Calculations on monoclinic RbYP4O12 [P2_1/c, no. 14] with r2SCAN meta-GGA yield an EFG Vzz (Rb) of -3.25 ×10²¹ V/m², an asymmetry parameter of the electric field gradient at Rb of 0.47, a modulus of the rubidium nuclear quadrupole coupling e²Qq/h of 10.5 MHz, a highest ν_NQR(Rb) of 5.43 MHz, an EFG Vzz (Y) of 4.91 ×10²¹ V/m² and an asymmetry parameter of the electric field gradient at Y of 0.97. Calculations on cubic ordered YGa0.5Al0.5 [Fm-3m, no. 225] with r2SCAN meta-GGA yield an imaginary dielectric function ε2 (interband only) at 0.5 eV of 1.9, an imaginary dielectric function ε2 (interband only) at 0.75 eV of 8.2, an imaginary dielectric function ε2 (interband only) at 1 eV of 18, an imaginary dielectric function ε2 (interband only) at 1.25 eV of 37, an imaginary dielectric function ε2 (interband only) at 1.5 eV of 40 and an imaginary dielectric function ε2 (interband only) at 2 eV of 30. With r2SCAN shifted to the HSE06 gap with spin–orbit coupling, we obtain for tetragonal RbKPbBr4 [I4mm, no. 107] a refractive index n (λ → ∞) of 1.93, a clamped-ion dielectric permittivity ε(∞) of 3.73, a n at 589 nm of 2.05, a static electronic birefringence of 0.115, a 589 nm birefringence of 0.166 and a direct-transition absorption onset at α = 1 × 10⁴ cm⁻¹ of 1.88 eV. Calculations on cubic W3Ru [Pm-3n, no. 223] with r2SCAN meta-GGA yield a Re(ε) at 633 nm of -1.3 and an Im(ε) at 633 nm of 34. With r2SCAN meta-GGA, we obtain for AgZn8Ga6 [R-3] a hyperbolic window width of 0.00 eV and a mean ε2 over 800–2500 nm (interband only, no Drude term) of 115. With r2SCAN meta-GGA, we obtain for BiScO3 [Pcca] an EFG Vzz (Bi) of -43.7 ×10²¹ V/m², an asymmetry parameter of the electric field gradient at Bi of 0.26, a modulus of the bismuth nuclear quadrupole coupling e²Qq/h of 446 MHz, a highest ν_NQR(Bi) of 73.9 MHz, an EFG Vzz (Sc) of -2.76 ×10²¹ V/m² and an asymmetry parameter of the electric field gradient at Sc of 0.12. With r2SCAN+U, we obtain for cubic Rb2KMoF6 [Fm-3m, no. 225] a shear modulus of elasticity of 14.7 GPa, an E-modulus of 39.2 GPa, a lateral contraction ratio ν of 0.33, a D_calc of 3.72 g/cm³, a bulk modulus of 39.4 GPa and a universal elastic anisotropy index of 5.6. As measured, it has a density of 3.92 g/cm³ (elpasolite, powder). Calculations on orthorhombic La4GaSnO [Cmcm, no. 63] with r2SCAN meta-GGA yield a mean ε2 over 800–2500 nm (interband only, no Drude term) of 26. Calculations on HfSnO4 [Cmmm] with r2SCAN with spin–orbit coupling yield a band gap Eg including spin-orbit coupling (r2SCAN) of 3.06 eV. Calculations on cubic Sr17Ca12 [I-43m, no. 217] with r2SCAN meta-GGA yield a calculated energy band gap of 0.00 eV. Calculations on SrSn2Ge2 [P-3m1] with r2SCAN meta-GGA yield a calculated band gap including spin-orbit coupling of 0.00 eV. With r2SCAN meta-GGA, we obtain for tetragonal Sc4Ge2Sb [I-42d, no. 122] a logarithmic derivative of the magnetic moment with respect to volume of 0.39 and a bulk modulus of 82.1 GPa.